DFT results

With rev-vdW-DF2, we obtain for Hf(NH3)I2(ads) on HfN(100) with Hf/N termination a shortest bond from adsorbate Hf to surface N of 2.15 Å, a shortest bond from adsorbate Hf to surface Hf of 3.08 Å, a shortest bond from adsorbate I to surface Hf of 3.00 Å, a Hf-I bond length within the adsorbate of 2.89 Å, a Hf-N bond length within the adsorbate of 2.40 Å and a longest N-H bond length within the adsorbate of 1.03 Å.